At the GW (G₀W₀@r2SCAN) level, InCrF₆ (R3̄, rhombohedral) shows a CBM splitting between the two spin channels of 0.42 eV.